Calculated properties

orthorhombic RbKAu$_{2}$SeS (Amm2), under biaxial strain of +1% in the (001) plane, other dimensions fixed; r2SCAN; total (electronic + ionic) dielectric constant: 9.0